formula, theory, ionisation potential [eV], electron affinity [eV]
⅔ F + ⅓ H on diamond (111) at −1.5% strain, r2SCAN, 6.59, 2.19
−1.5%-strained Si(111) with a mixed 2:1 H/I termination, r2SCAN, 5.00, 4.38